Ge6Si [C2/m], Bi substituting for Ge (site 4 of 6), 1 in 36
functional: PBE
energy of substitution: 1.20 eV

InCuCoSb [Pmn2_1], Mg-for-In substitution, 1 out of 8
functional: PBE
energy of substitution: 0.01 eV

S [P3_121], substitutional Sb, 1 out of 27
functional: PBE
energy of substitution: 0.46 eV

La2Si3O9 [P63/m], Al substituting for Si, 1 in 6
functional: LDA
energy of substitution: 2.49 eV

Al5P2As3 [R3m], Si-for-Al substitution (site 3 of 5), 1 out of 15
functional: LDA
remark: doubtful: it includes the strain energy of another functional's geometry
energy of substitution: 1.78 eV

Sn3N4 [P31c], C-for-N substitution (site 4 of 4), 1 out of 16
functional: PBE
energy of substitution: 2.58 eV

Zr2BC [R-3m], Ta-for-Zr substitution, 1 out of 14
functional: PET-OMat-S (machine-learned potential)
energy of substitution: -0.17 eV

W2Zr2C3 [R3m], Cl-for-C substitution (site 2 of 3), 1 out of 12
functional: vdW-DF-C09
remark: doubtful: it includes the strain energy of another functional's geometry
energy of substitution: 1.62 eV